r²SCAN run on Sb-doped polar orthorhombic Hf0.5Zr0.5O2 (Pca2₁) with Sb on 12.5% of cation sites and charge-compensating vacancies on 3.12% of O sites, unstressed, one Hf14Zr14Sb4O62 special quasi-random structure, single-domain, long axis labelled 1, positive 3 along the polarization relative to the fluorite parent phase (remark: not checked against measurements; uncertain, as one strain is very soft) finished: piezoelectric tensor component d31 = -7.4 pm/V, piezoelectric tensor component d32 = -7.0 pm/V, piezoelectric tensor component d15 = -39.1 pm/V, piezoelectric tensor component d24 = 11.1 pm/V
HSE06 run on Pca2_1 ZrO2:(Y,Ga) with 6.25% Y and 6.25% Ga on the cation sublattice and 3.12% charge-compensating V_O on the O sublattice, unstressed, one Zr28Y2Ga2O62 special quasi-random structure, single-domain, long axis labelled 1, positive 3 along the polarization relative to the fluorite parent phase (remark: not checked against measurements; the polar phase is strongly distorted) finished: piezoelectric tensor component d31 = -0.1 pm/V, piezoelectric tensor component d32 = -2.6 pm/V, piezoelectric tensor component d15 = -1.2 pm/V, piezoelectric tensor component d24 = 10.8 pm/V
r2SCAN+rVV10 run on polar orthorhombic (Pca21) ZrO2 with Ti on 18.8% of the cation sites, unstressed, one Zr26Ti6O64 special quasi-random structure, single-domain, long axis labelled 1, positive 3 along the polarization relative to the fluorite parent phase (remark: not checked against measurements; uncertain, as one strain is very soft) finished: piezoelectric tensor component d31 = -37.9 pm/V, piezoelectric tensor component d32 = -6.5 pm/V, piezoelectric tensor component d15 = -22.9 pm/V, piezoelectric tensor component d24 = 7.2 pm/V
LDA run on wurtzite AlN co-doped with Ca (25% of cation sites) and Si (25% of cation sites), zero stress, single Al24Ca12Si12N48 SQS, monodomain state (remark: the same calculation in r2SCAN+rVV10 missed its lab check) finished: piezoelectric tensor component d31 = -3.9 pm/V, piezoelectric tensor component d15 = -2.6 pm/V